Compound; Space group; Case; experimental value; Method; Remark; Result
CaCuGeSi2; I4mm; on the lattice of CaPtGeSi2; -; r²SCAN; -; room-temperature resistivity 25 μΩ·cm
RuCoNiAl3; P4mm; -; -; GGA-PBEsol; -; "lowest q = 0 optical phonon frequency ν_opt (minus sign if imaginary) 139.9 cm^-1; phonon-induced electrical resistivity parallel to the basal plane at 300 K 9.380 μΩ·cm; phonon contribution to the c-axis resistivity at 300 K 10.83 μΩ·cm; λ 0.144; average distance an electron travels between collisions at 300 K 21.08 nm"
Y2ScGa6; P6/mmm; -; -; optB88-vdW; -; average volume per atom 20 Å³/atom
lutetium(III) selenide (Lu2Se3); R-3c; -; -; r²SCAN; -; computed band gap Eg 2.4 eV
PbGa2Te4; Cccm; -; -; DD-PBE0; -; computed band gap Eg 1.1 eV
BaRhPO6; P312; -; -; SevenNet-0+D3(BJ) (machine-learned potential); -; average volume per atom 14 Å³/atom
CsMgAuTe2; Cmme; -; -; r2SCAN+SOC; -; E_f -0.9 eV/atom
beta-magnesium silicide; -; -1% biaxial strain in the (001) plane; unstrained Mg2Si (fluorite, Fm-3m): smallest direct gap = 2.1 eV (Γ15 to Γ1 transition, from optical spectra); mBJ; -; computed lowest direct bandgap 2.365 eV
HgCd3Se2Te2; Cmm2; -; -; r²SCAN; -; "theoretical density 6.145 g/cm3; average distance from each atom to its closest neighbor 2.715 angstrom; lattice constant a 9.006 angstrom; b lattice parameter 9.007 angstrom; c 6.336 angstrom; Hg-site bond length averaged over the 4 nearest neighbours 2.771 angstrom"
CoB; P63/mmc; on the lattice of PtB; -; HSE; -; lowest q = 0 optical phonon frequency ν_opt (minus sign if imaginary) -627.4 cm^-1
KP3; I4/mcm; -; -; M06-SX; -; computed lowest direct bandgap 1.994 eV
Pt4Ag; C2/m; -; -; GGA-PBEsol; -; "DOS within ~0.4 eV of EF 1.188 states/eV per atom; highest Gamma-point phonon wavenumber of the calculated cell 219.8 cm^-1"
W3MoSe2Te6; P3m1; +2.4% uniaxial strain along [1-100], other dimensions held; -; r2SCAN+rVV10; without LO-TO splitting; highest optical phonon frequency at Γ 293 cm^-1
La2NiCuGe2; P-6m2; -; -; SOGGA; -; DOS within ~0.2 eV of EF 0.681 states/eV per atom
MgZn2Ge3As6; C2; -; -; r²SCAN; -; lowest q = 0 optical phonon frequency ν_opt (minus sign if imaginary) 72.02 cm^-1
zirconium monosilicide (ZrSi); F-43m; -; ZrSi (B27, Pnma): band gap = 0 eV (metallic, no gap); HSE; -; computed band gap Eg 0.4 eV
Al2Ga2N3As; P3m1; -; -; SCAN+rVV10; doubtful: the cell isn't fully relaxed; DOS within ~0.2 eV of EF 0.108 states/eV per atom
SrPd7; Fm-3m; -; -; r²SCAN; -; average volume per atom 16 Å³/atom
Cu2ZnSnSe3S; Cm; -; -; r²SCAN; -; Zn-site bond length averaged over the 4 nearest neighbours 2.442 angstrom
InGa3P3Sb; P3m1; -; -; HSE; -; computed band gap Eg 0.4 eV
LaGaSe2; P21; -; -; optB88-vdW; -; hole eff. mass (directional harmonic avg.) 0.498 m_0
InGaAsP; R3m; -; -; r²SCAN; -; average volume per atom 25 Å³/atom
Mg2SnTe3; P-3m1; -; -; HSE; doubtful: the gap is so narrow that the bands may be crossed or inverted; computed lowest direct bandgap 1.349 eV
Sc3Os3Ge2Si; P-62m; -; -; HSE; -; DOS within ~0.2 eV of EF 0.129 states/eV per atom
MgHg4Se4Te; I-4m2; -; -; WC; -; average volume per atom 30 Å³/atom
Rb2MgSiS4; I-42m; -; -; BLYP; -; E_f -1.2 eV/atom
Ti2TaVGe2; P-4m2; on the lattice of Ti2ZrVGe2; -; PET-MAD-S 1.6 (machine-learned potential); -; lowest q = 0 optical phonon frequency ν_opt (minus sign if imaginary) 105.7 cm^-1
VTi3C2N2; P4/mmm; -; -; GGA-PBEsol; -; bulk modulus K 298 GPa
CaPtAuIn; R3m; -; -; r2SCAN+SOC; -; E_f -0.7 eV/atom
In5P3As2; C2; -; -; SCAN+rVV10; -; average volume per atom 26 Å³/atom
Y2ScInN4; Pmm2; -; -; GGA-PBEsol; -; "hole eff. mass (directional harmonic avg.) 0.418 m_0; VRH shear modulus G 107.1 GPa; Young's modulus E in the Hill approximation 268.2 GPa; VRH Poisson's ratio 0.252; polycrystalline P-wave velocity 7.192 km s⁻¹"
BaPdO3; P63mc; -; -; r²SCAN; -; total (electronic + ionic) dielectric constant 15